Simulation summary

gas-phase reaction TaCl4(NHEt) → TaHCl4 + HN=CHMe | transition-state theory on ωB97M(2)//PBE0-D3(BJ) (remark: not checked against measurements; the saddle lies below the separated products) | log10 of the high-pressure rate constant in s⁻¹ (200 °C) -4.6 | log10 of the high-pressure rate constant in s⁻¹ (300 °C) -1.5 | log10 of the high-pressure rate constant in s⁻¹ (400 °C) 0.7
gas-phase reaction ZnH(vinyl) → ZnH2 + C2H2 | transition-state theory on r2SCAN-D4//PBE0-D3(BJ) (remark: not checked against measurements) | log10 of the high-pressure rate constant in s⁻¹ (200 °C) -10.3 | log10 of the high-pressure rate constant in s⁻¹ (300 °C) -6.2 | log10 of the high-pressure rate constant in s⁻¹ (400 °C) -3.2
the gas-phase reaction BH2(NiPr2) → BH + HNiPr2 | transition-state theory on ωB97M-V//PBE0-D3(BJ) (remark: not checked against measurements; the saddle lies below the separated products; the program warned about an electronic state) | log10 of the high-pressure rate constant in s⁻¹ (200 °C) -36.8 | log10 of the high-pressure rate constant in s⁻¹ (300 °C) -27.2 | log10 of the high-pressure rate constant in s⁻¹ (400 °C) -20.4
the gas-phase reaction SiHMe(OEt)2 → SiMe(OEt) + EtOH | transition-state theory on ωB97M(2)//PBE0-D3(BJ) (remark: not checked against measurements) | log10 of the high-pressure rate constant in s⁻¹ (200 °C) -23.2 | log10 of the high-pressure rate constant in s⁻¹ (300 °C) -16.8 | log10 of the high-pressure rate constant in s⁻¹ (400 °C) -12.3